DFT results

| Crystal | Space group | Case | Method | Remark | Result |
|---|---|---|---|---|---|
| Cs2OsCl6 | Fm-3m | - | PBEsol | - | calculated band gap 0.00 eV |
| HfCoNiIn(110) surface | F-43m | 6.6 Å slab | HSE06 | - | magnetic moment 0.29 μB per atom |
| GaPOS3 | P1 | Cl atom occupying an O lattice site (Cl_O), with 16.7% chlorine | PBEsol+D3 | - | net spin moment of the cell 1 μB; largest spin moment on one atom 0.347 μB |
| Fe5Co3Pt8 | Pm | neutral Pt vacancy (V_Pt) (site 6 of 8), simulation box of 32 atoms | PBEsol | - | mean outward shift of the defect site's first shell of neighbours -0.068 Å; largest shift of a host atom 0.095 Å |
| FePt6Cu | Fm-3m | - | PBEsol | not the ground state | density of states within about 0.4 eV of the Fermi level 0.918 states/eV per atom; spin polarisation near the Fermi level -14.30 %; largest spin moment on one atom 3.197 μB |
| Ti4TaRu(010) surface | C2/m | 6.7 Å slab | optB88-vdW | - | density of states within about 0.2 eV of the Fermi level 1.486 states/eV per atom |
| monoclinic RhBi2(010) surface | - | 13.6 Å slab | r2SCAN | - | surface energy 0.79 J/m² |
| V2Te3 | C2/m | - | rVV10 | - | lowest optical phonon at the zone centre (negative if imaginary) 45.93 cm⁻¹ |